N(CH3)2(ads) on Mo3Si(110) with Si termination and a precoverage of 11.8 Si/nm², lateral cell area: 1.35 nm²
functional: rev-vdW-DF2
remark: the surface itself rearranges
net Bader charge on the adsorbate: -0.71 e
work function change on adsorption: -0.46 eV
highest harmonic wavenumber of the adsorbate: 3009 cm-1

pristine rutile TiO2(110), Hf atom (in C6H18HfN3; bonded to 3 N, and to 3 O of the surface) of reacted Hf(NMe2)4 (split into C6H18HfN3 (on O and Ti) and C2H6N (on Ti)), adsorbed at a surface density of 0.87 × 10¹⁴ per cm²
functional: PBEsol ΔSCF on r²SCAN+rVV10 geometries
remark: not checked against measurements; other products may be lower; less sure for a transition metal in a compound
core-level Hf 4f7/2 binding-energy shift (relative to Hf bonded to 4 N in gaseous Hf(NMe2)4): 1.76 eV

a-SiOₓ with x = 1.75 and one extra Mg atom, charge state 0, averaged over cells
functional: HSE06 on r²SCAN geometries
remark: not checked against measurements; the glass is a bond-switching model; an electronic state is unsure
barrier to migrate 10 Å from its lowest site: 2.70 eV

added Re atom in a-Ni50Ta50, relaxation started from the biggest holes in the network, averaged over sites
functional: PBEsol on r²SCAN geometries
remark: not checked against measurements; a learned potential made the glass
solution energy (against bulk Re): 0.54 eV
solution energy at the easiest hop's saddle (against bulk Re): 1.98 eV

hydroxylated bixbyite In2O3(111) (3.4 bridging OH nm⁻²), reaction O-H* + Si2Cl6 → O-Si(SiCl3)Cl2* + HCl (first ligand exchange; SiCl3 = trichlorosilyl), lateral cell area of 1.78 nm²
functional: r²SCAN+rVV10
remark: a more strongly bound state lies off this path; other bonds change too
zero-point correction to the activation barrier (from the adsorbed state): -0.07 eV

RuSi (ruthenium monosilicide) [Pm-3m, No. 221], point defect Ir_Ru
functional: r2SCAN
remark: not checked against measurements
solution energy (against bulk Ir and bulk Ru): 0.56 eV

N on Si's site near the interface of pseudomorphic Si0.75Ge0.25 on Si(001), 3.1 Å into the Si0.75Ge0.25 from interface 1
functional: HSE06
remark: one site in one model; shallow levels aren't counted
stable charge with the Fermi level at the VBM of Si0.75Ge0.25: 1 e
stable charge with the Fermi level at the CBM of Si0.75Ge0.25: -1 e

5-atom iron nucleus on the surface of monolayer MoTe2, best structure from the search, no reaction with the substrate
functional: rev-vdW-DF2
remark: the same calculation in r2SCAN+rVV10 missed its lab check; an atom lies within the surface; includes the cost of raising sunken adatoms to the surface; rests on an intact structure that is metastable against reacting with the surface
energy to detach one atom as an isolated adatom: -0.34 eV

Al(Me-amd)Cl adsorbed on Al/Cu-terminated η2-CuAl(001) (axes b < c < a), Me-amd: N,N'-dimethylacetamidinate
functional: optB88-vdW//rev-vdW-DF2
remark: the same calculation in rev-vdW-DF2 missed its lab check
formation energy (against Al(s), CH4(g), NH3(g), HCl(g) and H2(g)): -0.33 eV

AlN(0001) with 75% OH and 25% H2O on the top-layer Al sites, surface Al atom (bonded to 3 N, and to O of the adsorbate; 1.8 Å below the adsorbate-free surface's top heavy atom) beside reacted acetic acid (split into C2H3O2 (on Al) and H (on O)), adsorbed at a surface density of 1.00 × 10¹⁴ per cm²
functional: PBEsol ΔSCF on r²SCAN+rVV10 geometries
remark: its lab check passed, but had no case like this; the slab has an unscreened polarization field; the surface is metastable, as it has a lower form; the slab's own field lowers the top's lines by roughly 0.55 eV against the substrate's; its calibration, in a metal, may not carry over; other products may be lower
core-level Al 2p3/2 binding energy (from the vacuum level of the adsorbate-free surface, calibrated to one measured line): 78.49 eV

reaction Al(CH3CH(CH2)CH3)3* → Al(CH3CH(CH2)CH3)2* + CH3CH(CH2)CH3* on Al/Sc-terminated Al3Sc(111) precovered with 15.3 Al per nm², lateral cell area: 2.03 nm²
functional: harmonic transition-state theory on optB88-vdW//rev-vdW-DF2
remark: the same calculation in rev-vdW-DF2 missed its lab check on clean surfaces' barriers; the surface itself rearranges; an adsorbed state may be short-lived; the layer rearranges into a higher form than its reference, and a lower one may exist; no saddle, as the path falls straight to the products; may be too fast, as any rise to the separated fragments isn't counted
log10 of the forward rate constant in s⁻¹ (200 °C): 13.0
log10 of the forward rate constant in s⁻¹ (300 °C): 13.1
log10 of the forward rate constant in s⁻¹ (400 °C): 13.1

β-Si3N4(0001) with 6.0 NH2 and 6.0 NH per nm², band of the symmetric N-H stretch of hydrogen-bonded NH2 bonded to Ru and Si (one mode per cell) at the reacting site after the step Ru(chd)(CO)3 → Ru(chd)(CO)2* + CO (chd = 1,3-cyclohexadiene), 1.5 nm² cell
functional: PBEsol
remark: the product may have lower forms
mean length of the stretching bonds: 1.037 Å

amorphous In-Zn oxide (In:Zn = 1:3), Zn atom (with a share of the trapped electrons; neighbours O at 1.98, 2.06 and 2.15 Å; nearest metal Zn at 2.44 Å; 1.75 Å from the defect) at an O vacancy with one H 3.7 Å away (charge -1; as H on metal; the missing O was bonded to 4 Zn; the metals nearest to the vacant site are Zn at 1.3 Å, Zn at 1.7 Å, Zn at 1.7 Å, Zn at 2.8 Å and In at 3.3 Å)
functional: r2SCAN
remark: not checked against measurements; a learned potential made the glass; it may ionize in a larger cell; metals trap two of the electrons, and in HSE06 such forms are almost never as stable as charge +1; includes a lasting rearrangement of the glass; without the cell's charged background, about 0.2 eV higher per unit of positive charge; with the core hole its sign may differ
initial-state Zn 1s binding-energy shift (relative to its element's mean in the defect-free film): 0.51 eV
initial-state Zn 1s binding-energy shift (relative to the same atom without the defect): 0.42 eV

In-Ga-Zn oxide (amorphous, 3:2:1 metal atomic ratio), Zn atom (bonded to 4 O; 3.05 Å from the defect) at an O vacancy (charge 0; the missing O was bonded to 2 In, 1 Ga and 1 Zn; nearest metals Ga at 1.5 Å, In at 2.1 Å, In at 2.6 Å, Zn at 2.9 Å and Zn at 3.0 Å)
functional: HSE06 on r²SCAN geometries
remark: such values missed their lab check; a learned potential made the glass
quadrupole coupling C_Q of ⁶⁷Zn: 31.0 MHz

amorphous In-Ga-Zn oxide (In:Ga:Zn = 1:3:6), O atom (bonded to 1 In, 2 Ga and 1 Zn at 1.84 to 2.40 Å), defect-free, quenched sample 8
functional: r2SCAN
remark: such values missed their lab check; a learned potential made the glass; the sign means little, as η is near 1
quadrupole coupling C_Q of ¹⁷O: -4.02 MHz
field-gradient asymmetry η: 0.98

an SnS-type monolayer of SnGeSeTe (Ge and Te above, Sn and Se below), relaxed from a polar start
functional: r²SCAN+rVV10
remark: not checked against measurements
valence band maximum relative to the vacuum above (at 0.80 of the way from Γ to X): -4.576 eV
conduction band minimum relative to the vacuum above (at 0.11 of the way from Y to S): -3.588 eV

nitrogen on the oxygen site in an amorphous HfO2/amorphous SiO2 stack between TiN(001) electrodes with 1.7 excess oxygen atoms per nm², 7.2 Å from the electrode's outer plane at interface 1 (with the amorphous HfO2), in the amorphous HfO2, at a site bonded to 3 Hf, 8.6×10¹³ per cm²
functional: r2SCAN
remark: one site in one model
number of Bader electrons that the electrode gains from the defect: -0.51
Bader charge of the N atom: -1.71 e
length of the N atom's shortest bond, to Hf: 1.970 Å

surface-hydroxylated m-ZrO2(001) (7.5 OH_br/nm²), surface Zr atom (bonded to 6 O, and to O of the adsorbate; 1.1 Å below the adsorbate-free surface's top heavy atom) beside the adsorbed product of the step O-Hf(NMe2)3* + H2O → O-Hf(NMe2)2(OH)* + HNMe2 (earlier: Hf(NMe2)4 binds at O-H and loses NMe2 as HNMe2), adsorbed at a surface density of 0.93 × 10¹⁴ per cm²
functional: r²SCAN ΔSCF on r²SCAN+rVV10 geometries
remark: its lab check passed, but had no case like this; its calibration, in a metal, may not carry over; the product may have lower forms; less sure for a transition metal in a compound
core-level Zr 3d5/2 binding energy (from the vacuum level of the adsorbate-free surface, calibrated to one measured line): 186.55 eV

Ir(cyclo[C(CHCH3)CHCHCHCH]) on N-precovered Ir(111) (3.9 N atoms/nm²), lateral cell area: 1.03 nm²
functional: r²SCAN+rVV10//rev-vdW-DF2
remark: the same calculation in rev-vdW-DF2 missed its lab check on clean surfaces
formation energy (against Ir(s), CH4(g) and H2(g)): 7.63 eV
change in adsorption energy from the clean surface (positive if weaker): 0.56 eV

elementary step SiH3Cl* → SiH3* + Cl* on NiSi(111) (Ni/Si termination, PF3 precoverage 2.6 nm⁻²), lateral cell area: 1.16 nm²
functional: rev-vdW-DF2
remark: this method missed its lab check on clean surfaces' barriers; an adsorbed state may be short-lived
activation barrier from the adsorbed reactant: 0.58 eV

Cl on the Cu site at the (112)[1-10] symmetric tilt grain boundary in θ-CuAl2, Cu substitutional site, 1.3 Å off the boundary plane, 1 solute/0.83 nm²
functional: r2SCAN
remark: not checked against measurements; the solute relaxes over 1 Å off that site
segregation energy from its most stable form, off the lattice sites beside an empty Cu site, in bulk CuAl2 (negative if bound): -0.84 eV

monoclinic HfO2 [P21/c], C on O's site next to Sn on Hf's site, on the O site with 4 Hf neighbours at a mean 2.20 Å, net spin 2 μB at charge 0 and 1 μB at charge -1, in a metastable form at charge 0
functional: HISS
remark: one charge is never the lowest (negative U); the host also self-traps holes; such values missed their lab check
emission width at 0 K (hole capture at charge -1): 0.51 eV

monoclinic gallium oxide, Li_Ga–V_O, charge -1, spin 1/2, on the O site with 3 Ga at a mean 1.91 Å and the Ga site with 6 O at a mean 2.00 Å, about C1 symmetry, nucleus: O with 3 Ga at 1.84 to 1.94 Å, 1.86 Å from the atom with the most spin
functional: r²SCAN on HSE06 geometries
remark: this charge is never the stable one
quadrupole coupling eQVzz/h of ¹⁷O: 6.52 MHz
net spin on the atom (in its Voronoi cell): 0.073 electrons

In-Ga-Zn oxide (amorphous, 1:4:1 metal atomic ratio), In atom (with a share of the trapped electrons; neighbours O at 2.23, 2.24, 2.28, 2.36 and 2.45 Å; nearest metal Zn at 2.61 Å; 3.31 Å from the defect) at interstitial H (charge -1; as a hydroxyl; nearest metals Ga at 2.3 Å, Ga at 2.5 Å, Ga at 2.5 Å, Ga at 2.9 Å and In at 3.3 Å)
functional: HSE06 on r²SCAN geometries
remark: such values missed their lab check, which had only other elements; a learned potential made the glass; metals trap two of the electrons, and in HSE06 such forms are almost never as stable as charge +1; includes a lasting rearrangement of the glass
quadrupole coupling C_Q of ¹¹⁵In: -340 MHz
field-gradient asymmetry η: 0.33